TaBa5N4F2 [Amm2, no. 38] was studied in r2SCAN meta-GGA, where its electron effective mass m_e* along the c direction equals 1.1 m_e, its effective electron mass in the b direction equals 1.3 m_e and its electron effective mass m_e* along the a direction equals 2.4 m_e. Within r2SCAN+U, V3O7 [P21, no. 4] is found to have an effective electron mass in the b direction of 1.6 m_e, an effective electron mass at 12° to the a direction of 1.9 m_e and a m_e* at 12° from the ab-plane normal of 5.1 m_e.